| crystal | space group | system | functional | remark | result | experiment |
|---|---|---|---|---|---|---|
| Pd4Se5S3 | R3 | - | PET-OMAD-S (machine-learned potential) | - | elastic Debye temperature 208.6 K | - |
| SnGeSeTe(010) slab | #8 | 10.4-Å-thick slab | PBEsol | - | electron affinity 4.11 eV | - |
| ScInGe₂O₇ | #5 | - | PBE | - | calculated band gap 2.75 eV | - |
| ordered Zr₀.₅Ti₀.₅N | #166 | neutral interstitial oxygen atom (Oᵢ), 28 atoms per supercell | PBE | - | density of states within about 0.4 eV of the Fermi level 0.356 states/eV per atom | - |
| NaLi₃H₈O₄Cl₄ | #12 | - | SevenNet-0 (machine-learned potential) | - | bulk modulus 24 GPa | - |
| ordered Cd₀.₂Zn₀.₈O | #8 | - | SevenNet-0 (machine-learned potential) | - | volume 13.2 Å³ per atom | - |
| rock-salt BaO | Fm-3m | (001) surface, 8.2 Å film | r2SCAN | - | surface energy 0.44 J/m² | - |
| AuAg₃(0001) slab | #194 | 4.8-Å-thick slab | PW91 | doubtful: it includes the strain energy of another functional's geometry | surface energy 0.71 J/m² | - |
| zinc-blende InN | - | - | PET-MAD-S 1.6 (machine-learned potential) | - | highest zone-centre vibration of the computed cell 572.0 cm⁻¹ | - |
| froodite (Bi₂Pd) | - | (010) face, 8.7-Å-thick slab | PW91 | - | work function 4.11 eV | - |
| WTiO4 | I-4m2 | (100) surface, 5.9 Å film | PET-OMAD-S (machine-learned potential) | - | surface energy 1.54 J/m² | - |
| GaP | #166 | neutral gallium antisite on the phosphorus site (Ga_P), 28 atoms per supercell | PBE | - | mean outward shift of the defect site's first shell of neighbours 0.084 Å; largest shift of a host atom 0.105 Å | - |
| InS | #12 | two-dimensional crystal, 2 layers thick | PBE+D3(BJ) | - | electron affinity 3.89 eV | - |
| Bi2Te3-type In2Te3 | R-3m | (11-20) surface, 6.4 Å film | PBE | - | density of states within about 0.2 eV of the Fermi level 0.351 states/eV per atom | - |
| MgSnGeO₅ | #38 | - | PBE | - | calculated band gap 1.75 eV | - |
| trigonal Te | #152 | - | PBE | - | lattice constant c 5.953 Å; density 6.148 g/cm³ | a = 4.45, c = 5.92 Å (hexagonal), density = 6.25 g/cm³ (hexagonal chains, 298 K) |
| PtCuAl₄(100) slab | #97 | 12.3-Å-thick slab | EAM (force field) | - | surface energy 1.25 J/m² | - |
| MgCd₂Zn₃O₆ | #5 | - | PBE | - | mean distance from Cd to its 4 nearest neighbours 2.202 Å; mean distance from Mg to its 4 nearest neighbours 1.997 Å | - |
| CoAuGeSi | Pmn21 | - | PBEsol | - | energy of formation -0.11 eV per atom | - |
| Be | #194 | neutral interstitial carbon atom (Cᵢ), 36-atom supercell, referenced to the pure elements | PBE | doubtful | defect formation energy 3.83 eV | - |
| rock-salt HfN(001) slab | - | 6.8-Å-thick slab | PBE | - | density of states within about 0.2 eV of the Fermi level 0.350 states/eV per atom | - |
| S | #152 | substitutional antimony dopant (Sb_S), 1/27 substitution | HSE06@PBE | doubtful | calculated widest gap near the Fermi level 1.645 eV | undoped S (native sulfur, Fddd): band gap = 2.6 eV (approximate) |
| CuPt-ordered In₀.₅Ga₀.₅Sb(11-20) slab | - | 4.5-Å-thick slab | PBEsol | - | mean distance to the nearest neighbour 2.656 Å; distance between the film's outermost nuclei 3.030 Å; shortest distance between two atoms 2.606 Å | - |
| Sn2S3Se | Cm | sheet, 2 layers | HSE06@PBE | doubtful | electron affinity 4.90 eV | - |
| SbPO₄ | #11 | - | r2SCAN | doubtful: it includes the strain energy of another functional's geometry | energy of formation -2.08 eV per atom | - |
| Ti₂MoN₃ | #71 | - | PBEsol | - | lattice constant a 2.961 Å; lattice constant b 4.228 Å; lattice constant c 9.067 Å; density 6.837 g/cm³; mean distance to the nearest neighbour 2.089 Å; mean distance from Mo to its 6 nearest neighbours 2.153 Å | - |
| ordered Ge₀.₂₅Si₀.₇₅ | #160 | - | PBEsol | - | lattice constant a 3.880 Å; lattice constant c 38.01 Å; density 3.155 g/cm³; mean distance to the nearest neighbour 2.366 Å; mean distance from Ge to its 4 nearest neighbours 2.388 Å | - |
| TaNbAsP | #44 | - | PBEsol | - | lattice constant a 3.345 Å; lattice constant b 3.406 Å; lattice constant c 11.44 Å | - |
| TaWTe4 | P-6m2 | I substituting for Te (next to 3 W), 6.25% I | rev-vdW-DF2 | doubtful: the cells may differ in a second way, such as a distortion that only some of them made, so their differences needn't come from the stated change | density of states within about 0.4 eV of the Fermi level 0.465 states/eV per atom | - |
| wurtzite AlAs(10-10) slab | #186 | 13.9-Å-thick slab | PBEsol | - | surface energy 0.71 J/m² | - |
| Na₂O | #225 | neutral sodium vacancy (V_Na), 48 atoms per supercell | PBE | - | net spin moment of the cell 1 μB; largest spin moment on one atom 0.121 μB | - |
| HfGa(11-20) slab | #187 | 9.4-Å-thick slab | PBEsol | - | work function 3.25 eV | - |